DFT results

monoclinic NaLi4AuO4 in No. 12
functional: DFT-r2SCAN
computed E_g^dir: 2.10 eV
computed fundamental gap including spin–orbit effects: 2.15 eV

RbErMgCl6 in P-31c
functional: r2SCAN+rVV10
remark: 4f levels left out
computed E_g^dir: 6.08 eV

monoclinic CuAs2O6 in No. 15
functional: r2SCAN+U
computed E_g^dir: 2.32 eV

Rb3AgF4 in Pmn21
functional: DFT-HSE06
computed E_g^dir: 4.77 eV
computed fundamental gap including spin–orbit effects: 4.23 eV

CuH3IO6·H2O in P212121
functional: DFT-HSE06
computed E_g^dir: 3.87 eV
computed fundamental gap including spin–orbit effects: 3.83 eV

trigonal calcium arsenide in No. 164
functional: r2SCAN+rVV10
computed E_g^dir: 2.00 eV

LiCu2BP2O8(OH)2 in C2/c
functional: DFT-HSE06
computed E_g^dir: 4.26 eV

monoclinic KS3 in No. 14
functional: DFT-HSE06
computed E_g^dir: 2.75 eV
computed fundamental gap including spin–orbit effects: 2.56 eV

6H-perovskite LiBa3Ir2O9
functional: DFT-HSE06
computed E_g^dir: 0.50 eV

LiV3O6 in P1
functional: DFT-HSE06
computed E_g^dir: 2.32 eV

monoclinic AgMnH2Cl8 in No. 12
functional: DFT-HSE06
computed E_g^dir: 1.60 eV

orthorhombic CdV3O7 in No. 62
functional: DFT-HSE06
computed E_g^dir: 3.45 eV